Simulation summary

* tetragonal yttrium nickel zinc arsenide (Y$_2$Ni$_4$ZnAs$_3$) in P$\bar{4}$m2, #115: r2SCAN meta-GGA electrons per atom (filled shells, As 4s) 1.6, band centre from the Fermi level (filled shells, As 4s) -12.28 eV, electrons per atom (filled shells, As 4p) 3.9, band centre from the Fermi level (filled shells, As 4p) -4.49 eV
* LaWON2 in P21/c: r2SCAN meta-GGA electrons per atom (filled shells, O 2p) 4.9, band centre from the Fermi level (filled shells, O 2p) -5.33 eV, electrons per atom (filled shells, N 2p) 4.0, band centre from the Fermi level (filled shells, N 2p) -4.54 eV
* orthorhombic calcium iron boride (CaFeB$_{14}$) in Imma, #74: r2SCAN meta-GGA electrons per atom (filled shells, Fe 3d) 6.6, band centre from the valence band top (filled shells, Fe 3d) -2.80 eV, electrons per atom (filled shells, B 2p) 2.5, band centre from the valence band top (filled shells, B 2p) -5.68 eV
* tetragonal lanthanum titanium palladium germanide (La$_2$TiPd$_3$Ge$_4$) in P$\bar{4}$m2, #115: r2SCAN meta-GGA electrons per atom (filled shells, La 5d) 2.1, band centre from the Fermi level (filled shells, La 5d) -2.50 eV, electrons per atom (filled shells, La 4f) 0.2, band centre from the Fermi level (filled shells, La 4f) -1.66 eV, electrons per atom (filled shells, Ti 3d) 2.8, band centre from the Fermi level (filled shells, Ti 3d) -1.44 eV
* rhombohedral manganese tin telluride (Mn$_4$SnTe$_8$) in R$\bar{3}$m, #166: r2SCAN+rVV10 electrons per atom (filled shells, Mn 3d) 5.5, band centre from the Fermi level (filled shells, Mn 3d) -3.49 eV, electrons per atom (filled shells, Sn 5s) 1.7, band centre from the Fermi level (filled shells, Sn 5s) -6.52 eV, electrons per atom (filled shells, Sn 5p) 2.0, electrons per atom (filled shells, Te 5s) 1.9
* monoclinic barium plutonium oxide (Ba$_3$Pu$_2$O$_7$) in C2/m, #12: r2SCAN+U electrons per atom (filled shells, O 2p) 4.9, band centre from the valence band top (filled shells, O 2p) -2.76 eV
* orthorhombic In$_2$Te$_2$S in Imm2, #44: r2SCAN+rVV10 electrons per atom (filled shells, In 5s) 1.1, band centre from the valence band top (filled shells, In 5s) -5.80 eV, electrons per atom (filled shells, In 5p) 1.7, electrons per atom (filled shells, Te 5s) 1.7, band centre from the valence band top (filled shells, Te 5s) -10.60 eV, electrons per atom (filled shells, Te 5p) 4.3
* monoclinic thallium lanthanum bismuth selenide (Tl$_2$LaBiSe$_4$) in P2/m, #10: r2SCAN+rVV10 electrons per atom (filled shells, Tl 6s) 1.9, band centre from the valence band top (filled shells, Tl 6s) -4.67 eV, electrons per atom (filled shells, Tl 6p) 1.0, electrons per atom (filled shells, La 5d) 1.8, electrons per atom (filled shells, La 4f) 0.2, band centre from the valence band top (filled shells, La 4f) -1.51 eV
* triclinic C$_{11}$H$_{11}$Br$_2$NO$_5$ in P$\bar{1}$, #2: r2SCAN+rVV10 electrons per atom (filled shells, C 2p) 2.5, band centre from the valence band top (filled shells, C 2p) -5.82 eV, electrons per atom (filled shells, H 1s) 0.6, band centre from the valence band top (filled shells, H 1s) -5.84 eV, electrons per atom (filled shells, O 2p) 4.3, band centre from the valence band top (filled shells, O 2p) -4.63 eV
* tetragonal barium silver selenide (BaAg$_2$Se$_2$) in I4$_1$/amd, #141: r2SCAN+rVV10 electrons per atom (filled shells, Ag 4d) 9.8, band centre from the valence band top (filled shells, Ag 4d) -3.16 eV, electrons per atom (filled shells, Ba 5p) 6.0, band centre from the valence band top (filled shells, Ba 5p) -12.23 eV, electrons per atom (filled shells, Se 4p) 5.1, band centre from the valence band top (filled shells, Se 4p) -1.76 eV
* rhombohedral Sc$_4$RuCu$_2$In intermetallic in R$\bar{3}$m, #166: r2SCAN meta-GGA electrons per atom (filled shells, Sc 3d) 1.9, band centre from the Fermi level (filled shells, Sc 3d) -1.94 eV, electrons per atom (filled shells, Ru 4d) 7.6, band centre from the Fermi level (filled shells, Ru 4d) -2.14 eV, electrons per atom (filled shells, Cu 3d) 9.7, band centre from the Fermi level (filled shells, Cu 3d) -3.20 eV
* Tl5AsSe4Br2 in Amm2: r2SCAN+rVV10 electrons per atom (filled shells, Se 4p) 4.4, band centre from the valence band top (filled shells, Se 4p) -2.19 eV, electrons per atom (filled shells, Br 4p) 5.4, band centre from the valence band top (filled shells, Br 4p) -2.26 eV